First-principles data

crystal & symmetry & functional & volume [Å³/atom] \\
\hline
Zr3TiCo2Ni2Ge4 & Pm & DFT (PBEsol) & 14.7 \\
Li$_3$PSSe$_3$ & Cm & r2SCAN meta-GGA & 22.0 \\